Compound; Space group; Functional; Calculated energy band gap [eV]
MgMnHfS4; Imma; HSE; 1.28
IK₂ORb; P4/mmm; HSE; 2.02
GeLi₂O₂S₂Sr; C2; HSE; 4.73
Bi2ScO6; P321; r²SCAN; 0.00
BiMoO4Cl; C2/m; HSE; 4.33
AgNa₄Pu₃S₈; R3̄m; HSE; 0.37
PbSn2Po3; Immm; r²SCAN+rVV10; 0.00
BiRhTe; P2₁3; HSE; 0.38
InNa₂SbSe₄; P2/m; HSE; 0.90
WRu3; Pmm2; HSE; 0.00
C₂H₁₀As₂N₂O₄; C2/c; r²SCAN+rVV10; 3.88
B₆OsY₂; Pbam; r²SCAN; 0.00
F₄PdRa; Cmc2₁; HSE; 3.73
Br₅Cs₂IZr; I4mm; HSE; 3.22
C15H10ClNO2; P-1; HSE; 2.56
Fe₆Ga₆Zr; Immm; r²SCAN; 0.00